First-principles data

crystal & space group & functional & formation enthalpy [eV per atom] & expt. \\
\hline
YSbSiO6 & P312 & r2SCAN & -2.70 & - \\
BaLa2PtO5 & P4/mbm & r2SCAN & -2.90 & - \\
Ti5Si3N & P6_3/mcm & r2SCAN & -1.10 & - \\
PdGeS3 & C2/m & rev-vdW-DF2 & -0.38 & - \\
Tc2H & P-31m & r2SCAN & -0.07 & - \\
KTl3 & P63/mmc & r2SCAN & -0.11 & - \\
Li2MgSe2 & P-3m1 & r2SCAN+rVV10 & -1.42 & - \\
BaCd2Pb2 & I4/mmm & r2SCAN & -0.42 & - \\
monolithium phosphate & Cc & r2SCAN & -1.94 & LiH2PO4 (Pna21): formation enthalpy -1586.6 kJ/mol (298 K) \\
Sc2Mo2AlC2N & P6_3/mmc & PBEsol & -0.84 & - \\
RbGaBr3 & P21/c & r2SCAN+rVV10 & -1.38 & - \\
SrPt & P6_3/mmc & r2SCAN & -0.91 & - \\
LiPbF3 & R3m & r2SCAN & -2.80 & - \\
KAuS2 & Pmmm & r2SCAN+rVV10 & -0.65 & - \\
Cs3BaF5 & R3m & r2SCAN & -3.25 & - \\
CsSbS2 & Cm & r2SCAN+rVV10 & -0.79 & - \\
Au2ThF6 & P-62m & r2SCAN & -2.55 & - \\
Ag3AsBr6 & C2/m & r2SCAN & -0.43 & - \\
LaBi2Te & Cmcm & r2SCAN+rVV10 & -0.93 & - \\
CsBaF3 & Cmcm & r2SCAN & -3.57 & - \\
Li2IrPt & P-6m2 & r2SCAN+rVV10 & -0.39 & - \\
double perovskite Ba2ScNbO6 & - & r2SCAN+rVV10 & -3.50 & - \\
NaLaTiO4 & P4/nmm & HSE06 & -3.09 & - \\
dipotassium peroxide & Cmce & HSE06 & -1.03 & formation enthalpy -494.1 kJ/mol (298.15 K) \\
Ba2S3 & I41md & r2SCAN & -1.93 & - \\
RbThAu4 & P6/mmm & r2SCAN & -0.56 & - \\
La2Cu3Hg6Cd8 & R-3m & r2SCAN & -0.18 & - \\
KAuCdPo2 & I-4m2 & r2SCAN+rVV10 & -0.42 & - \\
Li2CrMoO4 & Imma & r2SCAN+U & -2.22 & - \\
Heusler Ru2NbGa & Fm-3m & r2SCAN & -0.59 & - \\
Li3Ag2H2 & R-3m & vdW-DF3-opt2 & -0.31 & - \\
SrZnO2 & I-42d & HSE06 & -2.06 & - \\